Calculated properties

Within PBEsol on r²SCAN geometries, the model's 39 Ti atoms bonded to six N in the electrode in a stack of TiN(001)/amorphous ZrO2/TiN(001) (remark: atoms' shifts narrowly missed their lab check; one small model of the interface; the stack has a lower, rebuilt form) is found to have an initial-state ⟨ΔE_B⟩ of Ti 2p referenced to the mean line inside the electrode of -0.06 eV, a minimum Ti 2p initial-state CLS with respect to the average line position in the electrode interior of -0.13 eV and a highest Ti 2p binding energy shift without final-state screening, with zero at the mean line in the electrode interior of 0.05 eV.